AgGa5Al2 [P1] was studied in DFT (r2SCAN), where its electric field gradient (EFG) V$_{zz}$ at silver nuclei equals 2.03 ×10²¹ V/m² and its Ag-site field-gradient asymmetry parameter equals 0.38.

Within r2SCAN+rVV10, Cs$_2$Ho$_2$PaS$_6$ [C2/m] is found to have a magnetic moment at the protactinium sites with 4f moments omitted of 0.91 μ_B.

Within DFT (r2SCAN), CuFe$_2$NNi [P4/mmm] is found to have a formation energy per atom of -0.03 eV atom⁻¹.

Ti3Ga2O [P4132] was studied in DFT (r2SCAN) (remark: metallic, and in good metals electrons carry most of the heat), where its bulk/shear modulus ratio equals 1.55, its longitudinal elastic wave velocity (v$_l$) equals 6.99 km s⁻¹, its shear-wave speed c$_s$ equals 4.11 km s⁻¹, its v$_m$ equals 4.56 km s⁻¹, its Θ$_D$ equals 574 K and its minimum phonon thermal conductivity equals 1.5 W/m-K.

Within DFT (r2SCAN), BiLa$_3$Ni$_3$ [P6$_3$/m] is found to have a resistivity–mean free path product along the worst axis of 72.0 ×10⁻¹⁶ Ω m².

C$_2$H$_{14}$F$_4$O$_5$SZr [P-1] was studied in hybrid DFT (HSE06), where its computed band gap equals 6.33 eV.

Within hybrid DFT (HSE06), YPtP [P63/mmc] is found to have a computed SOC-corrected band gap of 0.00 eV.

Al$_4$Pd$_5$Sc [P4/mmm] was studied in DFT (r2SCAN), where its wavelength of the dip in reflectivity equals 420 nm and its reflectivity at the bottom of the spectral dip equals 27 %.

Within DFT (r2SCAN), Ba$_2$Pd$_2$Pt [Immm] (remark: metallic, and in good metals electrons carry most of the heat) is found to have a bulk/shear modulus ratio of 3.07, a longitudinal elastic wave velocity (v$_l$) of 3.20 km s⁻¹, a shear-wave speed c$_s$ of 1.53 km s⁻¹, a v$_m$ of 1.72 km s⁻¹, a Θ$_D$ of 174 K and a minimum phonon thermal conductivity of 0.40 W/m-K.

Within DFT (r2SCAN), Ba$_2$O$_6$TaZn [Fm-3m] is found to have a wavelength of the dip in reflectivity of 620 nm and a reflectivity at the bottom of the spectral dip of 0.0 %.

kasolite (PbUSiO$_6$·H$_2$O) was studied in DFT (r2SCAN), where its elastic tensor component C$_{11}$ equals 90.3 GPa, its elastic tensor component C$_{12}$ equals 41.8 GPa, its elastic tensor component C$_{13}$ equals 28.0 GPa, its elastic tensor component C$_{22}$ equals 164 GPa, its elastic tensor component C$_{23}$ equals 52.8 GPa and its elastic tensor component C$_{33}$ equals 154 GPa.

K2CaUTe4 [P2/m] was studied in r2SCAN+rVV10, where its K 3p electron count per atom (filled states) equals 6.0, its mean energy of the filled potassium 3p states measured from the valence band edge equals -13.89 eV, its U 6d electron count per atom (filled states) equals 2.4, its U 5f electron count per atom (filled states) equals 2.9, its mean energy of the filled uranium 5f states measured from the valence band edge equals -0.65 eV and its Te 5s electron count per atom (filled states) equals 1.7.